DFT results

MoxW1−xTe2 (x = 0.5)/PtSeTe bilayer by HSE06 with r²SCAN's spin-orbit shift -> computed bandgap of PtSeTe 1.131 eV, computed bandgap of Mo0.5W0.5Te2 1.286 eV
HfNI on HfS2 by HSE06 with r²SCAN's spin-orbit shift -> computed bandgap of HfS2 2.007 eV, computed bandgap of HfNI 1.367 eV
PtSeS on SnS by HSE06 with r²SCAN's spin-orbit shift -> computed bandgap of SnS 2.126 eV, computed bandgap of PtSeS 2.111 eV
WSeS/phosphorene bilayer by HSE06 with r²SCAN's spin-orbit shift -> computed bandgap of phosphorene 1.554 eV, computed bandgap of WSeS 1.904 eV
SnS/ZrNCl bilayer by HSE06 with r²SCAN's spin-orbit shift (remark: unreliable, as it has next to no gap) -> computed bandgap of ZrNCl 2.881 eV, computed bandgap of SnS 2.126 eV
PtS2/MoSeTe bilayer by HSE06 with r²SCAN's spin-orbit shift -> computed bandgap of MoSeTe 1.592 eV, computed bandgap of PtS2 2.621 eV
WTe2 on WSi2N4 by HSE06 with r²SCAN's spin-orbit shift -> computed bandgap of WSi2N4 2.730 eV, computed bandgap of WTe2 1.139 eV
HfS2/MoSTe bilayer by HSE06 with r²SCAN's spin-orbit shift (remark: unreliable, as it has next to no gap) -> computed bandgap of MoSTe 1.490 eV, computed bandgap of HfS2 2.007 eV
MoxW1−xTe2 (x = 0.5)/MoS2 bilayer by HSE06 with r²SCAN's spin-orbit shift -> computed bandgap of MoS2 2.074 eV, computed bandgap of Mo0.5W0.5Te2 1.286 eV
WTe2/MoSe2 bilayer by HSE06 with r²SCAN's spin-orbit shift -> computed bandgap of MoSe2 1.795 eV, computed bandgap of WTe2 1.139 eV
MoSSe/PdS2 bilayer by HSE06 with r²SCAN's spin-orbit shift -> computed bandgap of PdS2 2.214 eV, computed bandgap of MoSSe 1.938 eV
PdSe2/PtSe2 bilayer by HSE06 with r²SCAN's spin-orbit shift -> computed bandgap of PtSe2 1.741 eV, computed bandgap of PdSe2 2.252 eV
GaS on MgAl2S4 by HSE06 with r²SCAN's spin-orbit shift -> computed bandgap of MgAl2S4 3.018 eV, computed bandgap of GaS 3.297 eV
TiNBr/MoSe2 bilayer by HSE06 with r²SCAN's spin-orbit shift (remark: unreliable, as it has next to no gap) -> computed bandgap of MoSe2 1.795 eV, computed bandgap of TiNBr 1.597 eV
ZrSe2/WSe2 bilayer by HSE06 with r²SCAN's spin-orbit shift -> computed bandgap of WSe2 1.720 eV, computed bandgap of ZrSe2 1.075 eV
GaS/ZrNCl bilayer by HSE06 with r²SCAN's spin-orbit shift -> computed bandgap of ZrNCl 2.881 eV, computed bandgap of GaS 3.297 eV